[PBEsol] Al₃CaZn (#107): room-temperature resistivity = 10.2 μΩ cm
[PBEsol] N₈Sc₅Ti₃ (#166): room-temperature resistivity = 13.2 μΩ cm
[r2SCAN] Hf₅ScSi₄ (#38): room-temperature resistivity = 50.4 μΩ cm
[r2SCAN] MoW (#65): room-temperature resistivity = 5.3 μΩ cm
[PBEsol] Hf₃NZr (#8): room-temperature resistivity = 104.4 μΩ cm
[r2SCAN] Sc3SiSe2 (Immm): room-temperature resistivity = 19.2 μΩ cm
[r2SCAN] Pd₂Y₃ (#148): room-temperature resistivity = 235.7 μΩ cm
[r2SCAN] Lu₃S₂Se (#164): room-temperature resistivity = 51.0 μΩ cm